{"formula": "ordered Mg₀.₅Hg₀.₅O", "sg": "R-3m", "xc": "DFT (PBEsol)", "heat of formation [eV/atom]": -1.58}
{"formula": "BeCuP", "sg": "P6₃mc", "xc": "HSE06 hybrid DFT", "remark": "doubtful: it includes the strain energy of another functional's geometry", "heat of formation [eV/atom]": -0.21}
{"formula": "Sc₂NbVO₇", "sg": "Cm", "xc": "DFT-LDA", "remark": "doubtful: it includes the strain energy of another functional's geometry", "heat of formation [eV/atom]": -3.25}
{"formula": "BaRh₂Zn₃", "sg": "P6/mmm", "xc": "optB88-vdW", "remark": "doubtful: it includes the strain energy of another functional's geometry", "heat of formation [eV/atom]": -0.44}
{"formula": "RbI₂", "sg": "I4/mmm", "xc": "optB88-vdW", "heat of formation [eV/atom]": -1.43}
{"formula": "BaSrLaCa3", "sg": "I4/mmm", "xc": "AM05", "remark": "doubtful: it includes the strain energy of another functional's geometry", "heat of formation [eV/atom]": 0.10}
{"formula": "ScRuCoP₂", "sg": "I-4m2", "xc": "r2SCAN meta-GGA", "heat of formation [eV/atom]": -0.98}
{"formula": "YIr₂B₂", "sg": "Fddd", "xc": "HSE06 hybrid DFT", "heat of formation [eV/atom]": -0.88}